crystal & theory & remark & point-defect segregation energy from bulk WSi$_{2}$ (negative if exothermic) [eV] \\
\hline
diffusion of the pair of substitutional Ag and a vacancy on Si sites along the (211) twin boundary in C11b WSi2 & GGA-PBEsol & not checked against measurements; may be too low, as the bulk's cell is small & -2.65 \\